PBE+D3(BJ) predicts that CdCs2Se2O6 (space group R-3m, #166) (remark: doubtful: it includes the strain energy of another functional's geometry) has an E_form of -1.24 eV atom⁻¹.
PET-OMat-S (machine-learned potential) gives Nb2ZrN3 (space group P4/mmm, #123) an E_form of -1.22 eV atom⁻¹.
PBEsol+D3(BJ) gives Mg3ZnO4 (space group C2/m) (remark: doubtful: it includes the strain energy of another functional's geometry) an E_form of -2.52 eV atom⁻¹.
DFT-LDA predicts that VSn4S9Se (space group P3m1) (remark: doubtful: it includes the strain energy of another functional's geometry) has an E_form of -0.55 eV atom⁻¹.
PET-MAD-S 1.6 (machine-learned potential) predicts that TaGeC2 (space group P63mc, #186) has an E_form of 0.25 eV atom⁻¹.
GGA-PBE gives ordered Si0.5Ge0.5 (space group P63/mmc, #194) (remark: doubtful: it includes the strain energy of another functional's geometry) an E_form of 0.35 eV atom⁻¹.
r2SCAN meta-GGA gives FeTiLa2O6 (space group Fm-3m, #225) an E_form of -3.19 eV atom⁻¹.
GGA-PBE gives AgIn (space group R-3m) (remark: doubtful: it includes the strain energy of another functional's geometry) an E_form of 0.03 eV atom⁻¹.
MACE-MPA-0 (machine-learned potential) predicts that HfVCN (space group R3m) has an E_form of -1.05 eV atom⁻¹.
PET-OMat-S (machine-learned potential) gives Cu2Cr2C (space group P4/mmm, #123) (remark: not the ground state) an E_form of 0.52 eV atom⁻¹.
DFT-LDA predicts that tetragonal SrC2 (space group I4/mmm) (remark: doubtful: it includes the strain energy of another functional's geometry) has an E_form of 0.14 eV atom⁻¹. Measurements on SrC2 (I4/mmm) find a formation enthalpy of -75 kJ/mol (tetragonal, 298.15 K).
r²SCAN+rVV10 predicts that TiSi5C6 (space group P3m1, #156) has an E_form of -0.31 eV atom⁻¹.
DFT-LDA gives VMoS4 (space group P-3m1, #164) (remark: doubtful: it includes the strain energy of another functional's geometry) an E_form of -1.18 eV atom⁻¹.
PET-OMAD-S+D3(BJ) (machine-learned potential) predicts that Al2In3Y2N7 (space group R3m, #160) has an E_form of -0.83 eV atom⁻¹.
r²SCAN+D3(BJ)-ATM gives NbBaS3 (space group P63/mmc, #194) (remark: doubtful: it includes the strain energy of another functional's geometry) an E_form of -1.82 eV atom⁻¹.
GGA-PBE predicts that 8H-silicon carbide (initial structure: P63mc, variant 1) (remark: doubtful: it includes the strain energy of another functional's geometry) has an E_form of -0.23 eV atom⁻¹. Measurements on SiC (phase not stated) find a formation enthalpy of -66.98 kJ/mol (298 K).
SevenNet-l3i5 (machine-learned potential) gives PbCsHBr2 (space group P4/mmm, #123) an E_form of -0.95 eV atom⁻¹.
GGA-PBE gives IrMoWO9 (space group P4mm, #99) (remark: doubtful: it includes the strain energy of another functional's geometry) an E_form of -1.51 eV atom⁻¹.
GGA-PBEsol gives AlAuSe2 (space group P3m1, #156) an E_form of -0.29 eV atom⁻¹.
GGA-PBE gives Mg3HgO4 (space group P2/m) an E_form of -1.92 eV atom⁻¹.
GGA-PBE predicts that Sn2FeNbO6 (space group Amm2) has an E_form of -1.70 eV atom⁻¹.
r²SCAN+rVV10 predicts that Cu3AgPt2 (space group Pm, #6) (remark: doubtful: it includes the strain energy of another functional's geometry) has an E_form of -0.07 eV atom⁻¹.
GGA-PBEsol gives ordered W0.8Mo0.2 (space group R-3m, #166) an E_form of 0.00 eV atom⁻¹.
GGA-PBE gives Nb2ScKO6 (space group I-42m, #121) an E_form of -2.51 eV atom⁻¹.
revTPSS gives Ti3W9Al4 (space group C2) (remark: doubtful: it includes the strain energy of another functional's geometry) an E_form of -0.10 eV atom⁻¹.
MACE-MPA-0+D3(BJ) (machine-learned potential) gives Zr3S2Se4 (space group C2/m, #12) an E_form of -1.45 eV atom⁻¹.
GGA-PBE predicts that Hf3SnGe4 (space group P-43m, #215) has an E_form of 0.34 eV atom⁻¹.
DFT-LDA predicts that Zn2SnO4 (zinc orthostannate) (space group I-42d, #122) (remark: doubtful: it includes the strain energy of another functional's geometry) has an E_form of -1.69 eV atom⁻¹.
PBEsol+D3 gives GaAgSeS (space group I212121, #24) (remark: doubtful: it includes the strain energy of another functional's geometry) an E_form of -0.49 eV atom⁻¹.
GGA-PBE predicts that AlYBi2O6 (space group P4/mmm, #123) (remark: doubtful: it includes the strain energy of another functional's geometry) has an E_form of -1.71 eV atom⁻¹.
LAK predicts that Al3N2Sb (space group P3m1, #156) has an E_form of -0.80 eV atom⁻¹.
r²SCAN+rVV10 gives ordered Sc0.75In0.25N (space group Pm-3m, #221) (remark: doubtful: it includes the strain energy of another functional's geometry) an E_form of -1.68 eV atom⁻¹.